Computed values

[r2SCAN+DMFT at 600 K, paramagnetic] monoclinic CuMnGaSe3 (copper manganese gallium selenide) (Cm, no. 8): largest DMFT instantaneous on-site magnetic moment (z component) = 4.80 μ_B, maximum persistent local magnetic moment along one axis in the paramagnetic state (DMFT) = 4.78 μ_B
[the RPA on the volume (on r2SCAN's orbitals)] Sr(OH)2·H2O (Pmc21): V0 (RPA) = 9.37 Å³/atom
[diffusion Monte Carlo on cohesion (with LDA's fixed nodes, against r2SCAN+rVV10)] zinc-blende AlAs (F-43m): ΔE_coh (DMC − DFT) = -0.18 eV atom⁻¹
[r2SCAN] orthorhombic Ti3GeN (Cmcm, no. 63): ΔEf = -1.3 eV atom⁻¹
[r2SCAN] MnFe5 (P4/mmm), (203) surface: surface energy = 2.4 J m-2
[r2SCAN+rVV10] monoclinic Cu2HgGeSe2S2 (C2, no. 5): cell volume per atom = 21 Å³/atom
[G0W0 with spin-orbit coupling] orthorhombic Al2SnGeS6 (Fdd2, no. 43): calculated energy band gap = 2.7 eV
[r2SCAN] tetragonal Cu4MnSe4 (copper manganese selenide) (I-42m, no. 121): shear modulus μ = 26 GPa, Young's modulus E = 69 GPa